DFT results

ordered TaAs0.5P0.5 (Pmc21, no. 26) / mBEEF / average volume per atom 16 Å3/atom
InGa4N5 (I-4) / PBEsol / bulk modulus K 176 GPa
MgB2GeN4 (I-42m, no. 121), +1.2% uniaxial strain parallel to [100] / r2SCAN / lowest zone-centre optic mode frequency (negative when imaginary) 321.4 1/cm / direction-averaged optical dielectric constant 5.022 / mean long-wavelength refractive index 2.241
Y3Au2Ge (P4/mmm, no. 123) / r2SCAN / near-Fermi-level density of states (DOS, window half-width ≈ 0.2 eV) 0.590 states/eV per atom / Drude plasma energy ħω_p averaged over directions 4.432 eV / basal-plane Drude plasma energy ħω_p 4.753 eV / free-carrier plasma energy in the c direction 3.707 eV / (ρλ)_avg over directions 15.29 10⁻¹⁶ Ω m² / ρλ perpendicular to the c-axis 12.99 10⁻¹⁶ Ω m²